DFT results

Ta4VCr2N7 (C2/m)
functional: HSE06 hybrid DFT
net spin moment: 0.5 Bohr magnetons per atom